DFT (r2SCAN) run on amorphous InGaZnO_x (In/Ga/Zn molar ratio 3/1/2), O atom (of a hydroxyl; neighbours Ga at 1.89 Å (which has 5 O), In at 2.27 Å (5 O); H at 0.973 Å; 0.97 Å from the defect) at interstitial H (charge -1; as a hydroxyl; nearest metals Ga at 2.4 Å, Ga at 2.5 Å, In at 2.6 Å, In at 2.7 Å and Zn at 3.2 Å) (remark: not checked against measurements; a learned potential made the glass; it may ionize in a larger cell; metals trap two of the electrons, and in HSE06 such forms are almost never as stable as charge +1; without the cell's charged background, about 0.2 eV higher per unit of positive charge; with the core hole its sign may differ) finished: initial-state O 1s binding-energy shift (relative to its element's mean in the defect-free film) = 0.64 eV, initial-state O 1s binding-energy shift (relative to the same atom without the defect) = 0.48 eV
PW6B95-D3(BJ)//ωB97X-D3(BJ) run on gaseous MoCpBr(CO)2 finished: energy of the triplet relative to the singlet = 12.3 kJ/mol
PBEsol on HSE06 geometries run on hexagonal BN, Si-vacancy pair (Si_{B}–Vac_{B}), at the measured lattice, charge -1, spin 1/2, about C1 symmetry, nucleus: Si with 4 N at 1.64 to 1.92 Å, part of the defect, 4.01 Å from the atom with the most spin (remark: the isotropic part lacks core polarization) finished: isotropic ²⁹Si hyperfine coupling a = 0.42 MHz, axial ²⁹Si hyperfine coupling b (A∥ = a + 2b) = 0.38 MHz
r2SCAN+rVV10 run on a shorted capacitor of wurtzite ZnO (0001) between C-ended TiC(111) electrodes, 8 cation planes thick, rock-salt TiC strained to fit the film, abrupt single-domain model, planes counted from the interface that the polarization points away from (remark: not checked against measurements; the electrode is strained by up to 5.7%; an electrode reconstructed) finished: density of states at the Fermi level in cation plane 1 = 0.0073 per eV per cation, density of states at the Fermi level in cation plane 2 = 0.00087 per eV per cation, density of states at the Fermi level in cation plane 3 = 0.00036 per eV per cation, density of states at the Fermi level in cation plane 4 = 0.00027 per eV per cation, density of states at the Fermi level in cation plane 5 = 0.00026 per eV per cation, density of states at the Fermi level in cation plane 6 = 0.00023 per eV per cation
DFT-PBEsol run on ZrSiO4 (I41/amd), interstitial Ru, in the lowest form on its migration path (remark: a rival form or path lies close; the supercell may bias an open shell's anisotropy; not checked against measurements) finished: lowest principal value of the elastic dipole (positive if it expands the crystal) (charge +1, Fermi level at the valence band top) = 6.3 eV, middle principal value of the elastic dipole (positive if it expands the crystal) (charge +1, Fermi level at the valence band top) = 12.1 eV, highest principal value of the elastic dipole (positive if it expands the crystal) (charge +1, Fermi level at the valence band top) = 15.9 eV
DFT (r2SCAN) run on 3C-SiC (F-43m), Zn on Si's site, net spin 1 μB at charge -1 and 0 μB at charge -2 (remark: such values missed their lab check) finished: effective phonon energy (charge -1, along the -1/-2 configuration coordinate) = 47 meV, relaxation energy (charge -2, from the geometry of charge -1) = 0.33 eV, Huang Rhys factor (charge -2, from the geometry of charge -1) = 5.2, effective phonon energy (charge -2, along the -1/-2 configuration coordinate) = 54 meV
HSE06 at r2SCAN's lattice run on low quartz (SiO2), P-Sn pair (P_{Si}–Sn_{Si}), charge state 0, C1 symmetry finished: mean distance from P to 4 O neighbours (for the defect's P) = 1.530 Å
hybrid DFT (HSE06) run on H-occupied O vacancy in amorphous In-Ti oxide with In:Ti = 5:1, EF = EC, with ½O2 and ½H2 as reference states (remark: a learned potential made the glass; not checked against measurements; single trapped electrons weren't searched, and may be lower in hybrids) finished: standard deviation over sites of the formation energy (charge +1) = 0.32 eV